When U2ZrS6 (space group C2/m) is calculated with r2SCAN+rVV10, the net spin moment is 0.44 μB per atom.